First-principles data

Ni3PdMn3Fe7 in P4mm; r2SCAN meta-GGA (remark: doubtful); elastic stiffness c44 118.2 GPa; ν_VRH 0.289; longitudinal wave speed c_L in a polycrystal 5.606 km/s; transverse elastic wave velocity in the polycrystal 3.055 km/s; Debye temperature (elastic) 437.4 K
CaCu2SiSSe3 in Cm; DFT (PBEsol); effective mass of electrons 0.18 m_0
NiCo3Lu2Si4 in I212121; HSE06 hybrid DFT; DOS near E_F (about ±0.4 eV) 0.365 states/eV per atom
MnRh3Ga2 in P-3m1, spins 90° spiral; DFT (PBEsol); average distance from each atom to its closest neighbor 2.566 Å
CsMg3ZnNAs2 in Pmm2; sX-LDA; calculated energy band gap 0.25 eV
YMg2AsO6 in R3, R3 ordering, 23% unlike pairs; mBEEF; formation energy per atom -2.68 eV/atom
Ag4Nb in I4/m; PBEsol+DMFT; largest persistent d-electron local moment in the paramagnet 0.884 Bohr magnetons; largest instantaneous d-shell magnetic moment 2.035 Bohr magnetons; mass enhancement m*/m 1.545
CuClI in P-1, under uniaxial strain of +1.5% in the [100] direction, other dimensions fixed; PBEsol+D3(BJ); DOS near E_F (about ±0.2 eV) 0.593 states/eV per atom
ScSb3Se4TeS in Pm; r2SCAN0; calculated direct gap E_g,dir 1.727 eV
PdCo9Fe2 in P3m1; DFT-LDA; magnetic moment 1.58 μ_B/atom
Sn3Y5N8 in R-3m; PET-MAD-S 1.6 (machine-learned potential); elastic stiffness c44 97.99 GPa; ν_VRH 0.183; longitudinal wave speed c_L in a polycrystal 6.253 km/s; transverse elastic wave velocity in the polycrystal 3.893 km/s; Debye temperature (elastic) 525.9 K
Ni6YKO8 in R-3; PBE+U; calculated gap between occupied and unoccupied bands at the sampled k-points (may overestimate the band gap, reported as 0 below 0.1 eV) 1.40 eV
Pb4Po3Te in Pm-3m; HSE06 hybrid DFT; formation energy per atom -0.37 eV/atom
PbCo2V in Fm-3m; DFT (PBEsol); DOS near E_F (about ±0.2 eV) 1.201 states/eV per atom; average Fermi velocity 1.362 10⁵ m/s; spin polarization ratio near the Fermi energy 55.80 %; G_VRH 51.47 GPa; VRH Young's modulus 141.0 GPa; elastic stiffness c11 217.7 GPa
GaInAg2Au8 in C2/m, C2/m site ordering; DFT (PBEsol); lattice parameter a 8.252 Å; length of lattice vector b 8.363 Å; c-axis lattice parameter 6.291 Å; density 15.96 g cm⁻³; average distance from each atom to its closest neighbor 2.821 Å
SrPt2PbGe in P4/nmm; DFT (PBEsol) (remark: without LO-TO splitting); highest Γ-point phonon frequency 234 cm-1
TlNa2SbO4 in I-42m; HSE06 hybrid DFT; calculated energy band gap 3.69 eV
SnZrS2Se2 in P-3m1; rev-vdW-DF2; calculated energy band gap 0.54 eV
Sc5Co4Sn in P4/mmm; optPBE-vdW; magnetic moment 0.05 μ_B/atom
MoW3O12 in I4mm, at 6 gigapascals; DFT (PBEsol) (remark: doubtful); hole conductivity effective mass (directional harmonic mean) 1.623 m_0
NaSbSeTe in R3m; HSE06 hybrid DFT; effective mass of electrons 0.17 m_0
BiSbOS2 in Cmc21; DFT (PBEsol); effective mass of electrons 0.61 m_0
ZnInGaSe3Te in P1, P1 order with 50% unlike pairs; vdW-DF-cx (remark: doubtful: it includes the strain energy of another functional's geometry); formation energy per atom -0.50 eV/atom
SO2 in I41/amd; r2SCAN+D3(BJ); energy per atom referenced to the Aea2 structure 1203 meV/atom
ZrRu2N in P4/nmm; r2SCAN meta-GGA (remark: doubtful); atomic volume 13.2 A^3/atom
Hg3Zn3S2Se4 in Cm; HSE06 hybrid DFT; calculated direct gap E_g,dir 1.113 eV
CO2 in P42/mnm, at 2 GPa; HSE06+D3 (remark: doubtful: two programs disagree under rev-vdW-DF2); c-axis lattice parameter 4.613 Å
bcc Nb; HISS (remark: doubtful); G_VRH 23.93 GPa; ν_VRH 0.439; longitudinal wave speed c_L in a polycrystal 5.059 km/s; transverse elastic wave velocity in the polycrystal 1.664 km/s; Debye temperature (elastic) 215.7 K; vs experimental value: shear modulus = 37.3 GPa (293 K), Poisson's ratio = 0.38, longitudinal speed of sound = 4.92 km/s (polycrystal, 293 K), transverse speed of sound = 2.1 km/s (polycrystal, 293 K), Debye temperature = 277 K (low-temperature limit)
SnFe5 in P-3m1, -3% isotropic strain within the (0001) plane; DFT (PBEsol); out-of-plane strain normal to (0001) 2.750 %
Ti2Si2MoC5 in P3m1; rSCAN; DOS near E_F (about ±0.2 eV) 0.339 states/eV per atom
AuNi3S in Pm-3m; r2SCAN meta-GGA; formation energy per atom -0.01 eV/atom
high-temperature BaSiO3, -2.4% isotropic strain within the (100) plane; DFT (PBEsol); atomic volume 15.3 A^3/atom